monoclinic NaZn(SO₄)F (C2/c, No. 15), p-type carriers / r²SCAN + SOC / Seebeck coefficient at 300 K and a carrier concentration of 1e+18 cm⁻³ 767 uV/K / Seebeck coefficient at 300 K and a carrier concentration of 1e+19 cm⁻³ 569 uV/K / Seebeck coefficient at 300 K and a carrier concentration of 1e+20 cm⁻³ 371 uV/K / Seebeck coefficient at 300 K and a carrier concentration of 1e+21 cm⁻³ 174 uV/K
monoclinic Cu₂SiSe₃ (Cc, No. 9), electron carriers / HSE06 + SOC / Seebeck coefficient at 300 K and a carrier concentration of 1e+18 cm⁻³ -267 uV/K / Seebeck coefficient at 300 K and a carrier concentration of 1e+19 cm⁻³ -104 uV/K / Seebeck coefficient at 300 K and a carrier concentration of 1e+20 cm⁻³ -46 uV/K
Li2MoO4 (R-3), electrons / r²SCAN + SOC (remark: The electrons are so heavy that they may hop rather than move in bands, which the calculation assumes) / Seebeck coefficient at 300 K and a carrier concentration of 1e+18 cm⁻³ -796 uV/K / Seebeck coefficient at 300 K and a carrier concentration of 1e+19 cm⁻³ -598 uV/K / Seebeck coefficient at 300 K and a carrier concentration of 1e+20 cm⁻³ -400 uV/K / Seebeck coefficient at 300 K and a carrier concentration of 1e+21 cm⁻³ -207 uV/K
orthorhombic Sr₂Al₂O₅ (Ima2, No. 46), p-type carriers / HSE06 + SOC / Seebeck coefficient at 300 K and a carrier concentration of 1e+18 cm⁻³ 596 uV/K / Seebeck coefficient at 300 K and a carrier concentration of 1e+19 cm⁻³ 398 uV/K / Seebeck coefficient at 300 K and a carrier concentration of 1e+20 cm⁻³ 200 uV/K / Seebeck coefficient at 300 K and a carrier concentration of 1e+21 cm⁻³ 43 uV/K
rhombohedral La₃BiO₆ (R3̄, No. 148), electron carriers / r²SCAN + SOC (remark: The electrons are so heavy that they may hop rather than move in bands, which the calculation assumes) / Seebeck coefficient at 300 K and a carrier concentration of 1e+18 cm⁻³ -729 uV/K / Seebeck coefficient at 300 K and a carrier concentration of 1e+19 cm⁻³ -531 uV/K / Seebeck coefficient at 300 K and a carrier concentration of 1e+20 cm⁻³ -332 uV/K / Seebeck coefficient at 300 K and a carrier concentration of 1e+21 cm⁻³ -130 uV/K
Cs₃HSe₂O₈ phase III, p-type carriers / HSE06 + SOC (remark: The holes are so heavy that they may hop rather than move in bands, which the calculation assumes) / Seebeck coefficient at 300 K and a carrier concentration of 1e+18 cm⁻³ 783 uV/K / Seebeck coefficient at 300 K and a carrier concentration of 1e+19 cm⁻³ 585 uV/K / Seebeck coefficient at 300 K and a carrier concentration of 1e+20 cm⁻³ 387 uV/K / Seebeck coefficient at 300 K and a carrier concentration of 1e+21 cm⁻³ 190 uV/K
YGaF6 (Fm-3m), electrons / HSE06 + SOC / Seebeck coefficient at 300 K and a carrier concentration of 1e+18 cm⁻³ -427 uV/K / Seebeck coefficient at 300 K and a carrier concentration of 1e+19 cm⁻³ -234 uV/K / Seebeck coefficient at 300 K and a carrier concentration of 1e+20 cm⁻³ -80 uV/K
monoclinic BiAlS₃ (P2₁/c, No. 14), electron carriers / r²SCAN + SOC / Seebeck coefficient at 300 K and a carrier concentration of 1e+18 cm⁻³ -661 uV/K / Seebeck coefficient at 300 K and a carrier concentration of 1e+19 cm⁻³ -463 uV/K / Seebeck coefficient at 300 K and a carrier concentration of 1e+20 cm⁻³ -267 uV/K / Seebeck coefficient at 300 K and a carrier concentration of 1e+21 cm⁻³ -84 uV/K
monoclinic Ba₅Zn₂(BO₃)₄F₂ (C2/c, No. 15), electron carriers / HSE06 + SOC / Seebeck coefficient at 300 K and a carrier concentration of 1e+18 cm⁻³ -419 uV/K / Seebeck coefficient at 300 K and a carrier concentration of 1e+19 cm⁻³ -227 uV/K / Seebeck coefficient at 300 K and a carrier concentration of 1e+20 cm⁻³ -76 uV/K
MgZn2P2 (P-3m1), electrons / r²SCAN + SOC (remark: The undoped crystal's own electrons and holes change the coefficient by 10 μV/K or more up to 10¹⁸ per cm³ at 900 K, and the second set's often at heavier doping and lower temperature too. Those values hang on the gap, and on giving electrons and holes the same relaxation time. r2SCAN usually makes a gap too narrow. HSE06 gives these bands a gap of 1.22 eV) / Seebeck coefficient at 300 K and a carrier concentration of 1e+18 cm⁻³ -473 uV/K / Seebeck coefficient at 300 K and a carrier concentration of 1e+19 cm⁻³ -279 uV/K / Seebeck coefficient at 300 K and a carrier concentration of 1e+20 cm⁻³ -114 uV/K / Seebeck coefficient at 300 K and a carrier concentration of 1e+21 cm⁻³ -40 uV/K
rhombohedral CsPrS₂ (R3̄m, No. 166), p-type carriers / r²SCAN + SOC / Seebeck coefficient at 300 K and a carrier concentration of 1e+18 cm⁻³ 543 uV/K / Seebeck coefficient at 300 K and a carrier concentration of 1e+19 cm⁻³ 350 uV/K / Seebeck coefficient at 300 K and a carrier concentration of 1e+20 cm⁻³ 187 uV/K / Seebeck coefficient at 300 K and a carrier concentration of 1e+21 cm⁻³ 99 uV/K
tetragonal AgCu₂TaSe₄ (P4̄2m, No. 111), p-type carriers / HSE06 + SOC / Seebeck coefficient at 300 K and a carrier concentration of 1e+18 cm⁻³ 506 uV/K / Seebeck coefficient at 300 K and a carrier concentration of 1e+19 cm⁻³ 315 uV/K / Seebeck coefficient at 300 K and a carrier concentration of 1e+20 cm⁻³ 155 uV/K / Seebeck coefficient at 300 K and a carrier concentration of 1e+21 cm⁻³ 51 uV/K
SrNiC2 (Amm2), holes / r²SCAN + SOC (remark: The undoped crystal's own electrons and holes change the coefficient by 10 μV/K or more up to 10¹⁹ per cm³ at 300 K, up to 10²⁰ at 600 K and up to 10²¹ at 900 K, and the second set's often at heavier doping and lower temperature too. Those values, of which some even have their sign reversed, hang on the gap, and on giving electrons and holes the same relaxation time. r2SCAN usually makes a gap too narrow. HSE06 gives these bands a gap of 0.51 eV) / Seebeck coefficient at 300 K and a carrier concentration of 1e+18 cm⁻³ 0 uV/K / Seebeck coefficient at 300 K and a carrier concentration of 1e+19 cm⁻³ 205 uV/K / Seebeck coefficient at 300 K and a carrier concentration of 1e+20 cm⁻³ 168 uV/K / Seebeck coefficient at 300 K and a carrier concentration of 1e+21 cm⁻³ 68 uV/K
tetragonal Na₂Au (I4/mcm, No. 140), p-type carriers / r²SCAN + SOC (remark: The undoped crystal's own electrons and holes change the coefficient by 10 μV/K or more up to 10²¹ per cm³ at 300 K, up to 10²¹ at 600 K and up to 10²¹ at 900 K, and the second set's often at heavier doping and lower temperature too. Those values, of which some even have their sign reversed, hang on the overlap, and on giving electrons and holes the same relaxation time. r2SCAN can close a real gap) / Seebeck coefficient at 300 K and a carrier concentration of 1e+18 cm⁻³ -2 uV/K / Seebeck coefficient at 300 K and a carrier concentration of 1e+19 cm⁻³ -2 uV/K / Seebeck coefficient at 300 K and a carrier concentration of 1e+20 cm⁻³ -2 uV/K / Seebeck coefficient at 300 K and a carrier concentration of 1e+21 cm⁻³ -3 uV/K
trigonal MgZn₄O₅ (P3m1, No. 156), p-type carriers / r²SCAN + SOC / Seebeck coefficient at 300 K and a carrier concentration of 1e+18 cm⁻³ 578 uV/K / Seebeck coefficient at 300 K and a carrier concentration of 1e+19 cm⁻³ 381 uV/K / Seebeck coefficient at 300 K and a carrier concentration of 1e+20 cm⁻³ 196 uV/K / Seebeck coefficient at 300 K and a carrier concentration of 1e+21 cm⁻³ 70 uV/K
triclinic ZnAu₂(CN)₈·8H₂O (P1̄, No. 2), p-type carriers / r²SCAN + SOC (remark: The holes are so heavy that they may hop rather than move in bands, which the calculation assumes) / Seebeck coefficient at 300 K and a carrier concentration of 1e+18 cm⁻³ 714 uV/K / Seebeck coefficient at 300 K and a carrier concentration of 1e+19 cm⁻³ 515 uV/K / Seebeck coefficient at 300 K and a carrier concentration of 1e+20 cm⁻³ 315 uV/K / Seebeck coefficient at 300 K and a carrier concentration of 1e+21 cm⁻³ 95 uV/K
Na3BiO(OH)4·2H2O (P-1), holes / HSE06 + SOC (remark: The holes are so heavy that they may hop rather than move in bands, which the calculation assumes) / Seebeck coefficient at 300 K and a carrier concentration of 1e+18 cm⁻³ 753 uV/K / Seebeck coefficient at 300 K and a carrier concentration of 1e+19 cm⁻³ 554 uV/K / Seebeck coefficient at 300 K and a carrier concentration of 1e+20 cm⁻³ 355 uV/K / Seebeck coefficient at 300 K and a carrier concentration of 1e+21 cm⁻³ 151 uV/K
La2AgP2O (C2/m), holes / HSE06 + SOC / Seebeck coefficient at 300 K and a carrier concentration of 1e+18 cm⁻³ 474 uV/K / Seebeck coefficient at 300 K and a carrier concentration of 1e+19 cm⁻³ 277 uV/K / Seebeck coefficient at 300 K and a carrier concentration of 1e+20 cm⁻³ 102 uV/K / Seebeck coefficient at 300 K and a carrier concentration of 1e+21 cm⁻³ 24 uV/K
orthorhombic Li₃BS₃ (Pnma, No. 62), electron carriers / r²SCAN + SOC / Seebeck coefficient at 300 K and a carrier concentration of 1e+18 cm⁻³ -622 uV/K / Seebeck coefficient at 300 K and a carrier concentration of 1e+19 cm⁻³ -425 uV/K / Seebeck coefficient at 300 K and a carrier concentration of 1e+20 cm⁻³ -234 uV/K / Seebeck coefficient at 300 K and a carrier concentration of 1e+21 cm⁻³ -83 uV/K
CdSnSbAs (Cc), holes / r²SCAN + SOC (remark: The undoped crystal's own electrons and holes change the coefficient by 10 μV/K or more up to 10¹⁹ per cm³ at 300 K, up to 10¹⁹ at 600 K and up to 10²⁰ at 900 K, and the second set's often at heavier doping and lower temperature too. Those values, of which some even have their sign reversed, hang on the gap, and on giving electrons and holes the same relaxation time. r2SCAN usually makes a gap too narrow. HSE06 gives these bands a gap of 0.09 eV) / Seebeck coefficient at 300 K and a carrier concentration of 1e+18 cm⁻³ 33 uV/K / Seebeck coefficient at 300 K and a carrier concentration of 1e+19 cm⁻³ 177 uV/K / Seebeck coefficient at 300 K and a carrier concentration of 1e+20 cm⁻³ 84 uV/K / Seebeck coefficient at 300 K and a carrier concentration of 1e+21 cm⁻³ 33 uV/K
claudetite II (As₂O₃) (P2₁/c, No. 14), p-type carriers / r²SCAN + SOC / Seebeck coefficient at 300 K and a carrier concentration of 1e+18 cm⁻³ 563 uV/K / Seebeck coefficient at 300 K and a carrier concentration of 1e+19 cm⁻³ 366 uV/K / Seebeck coefficient at 300 K and a carrier concentration of 1e+20 cm⁻³ 181 uV/K / Seebeck coefficient at 300 K and a carrier concentration of 1e+21 cm⁻³ 52 uV/K
monoclinic Sr(IO₃)₂·H₂O (C2/c, No. 15), p-type carriers / r²SCAN + SOC / Seebeck coefficient at 300 K and a carrier concentration of 1e+18 cm⁻³ 667 uV/K / Seebeck coefficient at 300 K and a carrier concentration of 1e+19 cm⁻³ 469 uV/K / Seebeck coefficient at 300 K and a carrier concentration of 1e+20 cm⁻³ 272 uV/K / Seebeck coefficient at 300 K and a carrier concentration of 1e+21 cm⁻³ 93 uV/K
AgSO3F (P21), electrons / HSE06 + SOC / Seebeck coefficient at 300 K and a carrier concentration of 1e+18 cm⁻³ -414 uV/K / Seebeck coefficient at 300 K and a carrier concentration of 1e+19 cm⁻³ -222 uV/K / Seebeck coefficient at 300 K and a carrier concentration of 1e+20 cm⁻³ -73 uV/K
defect chalcopyrite ZnAl₂Te₄, electron carriers / HSE06 + SOC / Seebeck coefficient at 300 K and a carrier concentration of 1e+18 cm⁻³ -402 uV/K / Seebeck coefficient at 300 K and a carrier concentration of 1e+19 cm⁻³ -224 uV/K / Seebeck coefficient at 300 K and a carrier concentration of 1e+20 cm⁻³ -116 uV/K / Seebeck coefficient at 300 K and a carrier concentration of 1e+21 cm⁻³ -45 uV/K